First-principles data

Formula & Symmetry & System & Functional & Minimum optical phonon frequency ω_min at the Γ point (imaginary modes negative) [1/cm] \\
\hline
MgSn2Zn5Te8 & P3m1 & - & PET-MAD-S 1.6 (machine-learned potential) & -51.93 \\
B2 CoFe & - & -3.6% biaxial strain in the (001) plane, other dimensions held & MEAM (force field) & 323.9 \\
GaAlNP & P3m1 & +2% uniaxial strain along [0001] & PET-OMat-S (machine-learned potential) & 128.3 \\
TeSe3 & P4/mmm & - & r2SCAN meta-GGA & 63.07 \\